Simulation summary

compound & space group & case & theory & remark & result \\
\hline
rhombohedral Ta$_3$Ru$_4$Al & R$\bar{3}$m & niobium-for-tantalum substitution (Nb$_{Ta}$) (8-fold site), 1 in 12 & PBEsol & - & energy of substitution 0.2 eV \\
orthorhombic Ni$_5$Ge & Cmme & - & MACE-MPA-0 (machine-learned potential) & - & bulk modulus B 194 GPa \\
rhombohedral Sc$_2$InS & R$\bar{3}$m & - & GAM & - & density of electronic states g(E) within roughly 0.4 eV on either side of the Fermi level 0.502 states/eV per atom \\
orthorhombic ScTi$_5$Co$_6$ & Immm & - & PBEsol & - & density of electronic states g(E) within roughly 0.4 eV on either side of the Fermi level 1.034 states/eV per atom; spin polarization near the Fermi level 10.28 %; max. atomic spin moment m$_s$ 0.690 Bohr magnetons \\
rhombohedral BaSrSbI & R3m & (11$\bar{2}$0) face, 7.3 Å film & PBEsol & - & electron affinity (EA) 2.7 eV \\
tetragonal Pt$_4$Au & I4/m & - & HSE06 & doubtful: it includes the strain energy of another functional's geometry & E$_f$ 0.0 eV atom⁻¹ \\
monoclinic NbMo$_2$SSe$_5$ & Cm & 2D sheet, 2 layers & r2SCAN+rVV10 & - & density of electronic states g(E) within roughly 0.2 eV on either side of the Fermi level 0.368 states/eV per atom \\
rhombohedral Na$_2$AgTlF$_6$ & R3 & neutral sodium vacancy (V$_{Na}$) (site 2 of 2), 30-atom cell & PBEsol & - & total spin moment m$_s$ of the cell 1 Bohr magnetons; max. atomic spin moment m$_s$ 0.403 Bohr magnetons \\
triclinic Sr$_2$CaPt$_6$PdB$_2$ & P$\bar{1}$ & - & PBEsol & - & density of electronic states g(E) within roughly 0.4 eV on either side of the Fermi level 0.243 states/eV per atom \\
monoclinic ordered W$_{0.5}$Mo$_{0.5}$STe & P2$_1$/m & - & r2SCAN+D3(BJ) & - & density of electronic states g(E) within roughly 0.4 eV on either side of the Fermi level 0.289 states/eV per atom \\
tetragonal Hf$_4$CuGa & P4/mcc & neutral boron at an interstitial site (B$_{i}$), 24-atom cell, from the pure elements & PET-MAD-S 1.6 (machine-learned potential) & - & defect formation energy 0.3 eV \\
tetragonal ordered Mg$_{0.5}$Cd$_{0.5}$IrRhAl & P$\bar{4}$m2 & - & r2SCAN & - & volume 14 A^3/atom \\